Computed values

Crystal; Space group; System; Theory; Remark; Result
Li4OI2; -; neutral I vacancy (VI) in a sheet, 28-atom cell; LDA; doubtful: the moment doesn't fit the electron count, so bands are partly filled on this k-mesh; "net spin moment of the cell 0.778 μB; largest spin moment on one atom 0.011 μB"
MgZnSe2; P63mc; (10-10) face, 10.6 Å film; rVV10; -; ionization potential 6.10 eV
GaAl4P4As; R3m; -; GGA-PBEsol; -; bulk modulus 83 GPa
Mo2S3Se; P21/m; sheet, 1 layer; LDA; doubtful; electron affinity 4.10 eV